Computed values

rock-salt HfN (Fm-3m), neutral N vacancy, 32-atom cell by DFT-PBEsol => mean outward shift of the defect site's first shell of neighbours -0.002 Å, largest shift of a host atom 0.023 Å
W3MoSe6Te2 (Pm), neutral Te-on-Se antisite (Te_Se) (site 4 of 6), 24-atom host supercell by PBE+D3(BJ) => mean outward shift of the defect site's first shell of neighbours 0.034 Å, largest shift of a host atom 0.035 Å
Hf2TiWSi8 (C222), neutral missing Si atom (v_Si) (next to 3 Hf, 9 Si, 1 Ti and 1 W), 24-atom host supercell by DFT-PBE => mean outward shift of the defect site's first shell of neighbours -0.031 Å, largest shift of a host atom 0.132 Å
LiScS2 (P3m1), neutral missing S atom (v_S) (site 1 of 6), 36-atom host supercell by PBE+D3(BJ) => mean outward shift of the defect site's first shell of neighbours 0.579 Å, largest shift of a host atom 0.867 Å